Calculations on TaVGe2Si2 (C2/m) with r2SCAN yield a DOS near E_F (about ±0.2 eV) of 0.327 states/eV per atom, an intraband plasma frequency ω_p (isotropic average) of 5.090 eV and a ρ_0λ averaged over transport directions of 13.23 10⁻¹⁶ Ω m².